## Bi(SO4)F in Pnma
r2SCAN shifted to the HSE06 gap+SOC results
index of refraction along a at a wavelength of 589 nm: 1.88
b-axis refractive index at 589 nm: 1.89
real part of the refractive index for E ∥ c at 589 nm: 1.87

## ZrGeCl6 in C2/m, no. 12
r2SCAN+rVV10 shifted to the HSE06 gap results
b-axis refractive index at 589 nm: 2.03
index of refraction at 589 nm for light polarized 35° from the c-axis: 2.24
refractive index at 589 nm in a direction 52° from the a axis: 2.38

## Ca2Ta2O7 in C2/m, no. 12
r2SCAN shifted to the HSE06 gap results
refractive index at 589 nm in a direction 28° from the a axis: 1.80
index of refraction at 589 nm for light polarized 17° from the c-axis: 1.81
b-axis refractive index at 589 nm: 1.84

## Ag2MnF8 in C2/m, no. 12
r2SCAN+U shifted to the HSE06 gap results
b-axis refractive index at 589 nm: 1.95
refractive index at 589 nm in a direction 43° from the a axis: 2.03
index of refraction at 589 nm for light polarized 38° from the c-axis: 2.23